r2SCAN meta-GGA run on La-Mg-Ag compound La3Mg7Ag4 [C2/m] finished: average volume per atom = 24.4 Å^3/atom
r²SCAN+U+rVV10 run on sodium copper manganese bromide (Na2CuMnBr6) [P1] finished: effective mass of holes at 13° to the b-axis = 4.7 m0, hole eff. mass (13° from bc-plane normal) = 15 m0, hole mass 4° off the ab-plane normal = 28 m0
r²SCAN+rVV10 run on C16H16ClMnN2O3 [P21] finished: conduction-band density-of-states effective mass = 16 m0, conduction-band effective DOS at 300 K = 1.5e+21 cm⁻³, energy separation to the next conduction band of the same spin = 0.15 eV, hole DOS mass mdh = 18 m0, effective valence band density of states (300 K) = 1.8e+21 cm⁻³, E(VB) − E(VB−1) in the spin channel of the valence-band maximum = 0.39 eV
r2SCAN meta-GGA run on Mg-Pt-Zn compound Mg3Pt12Zn [P4/mmm] finished: average volume per atom = 15.1 Å^3/atom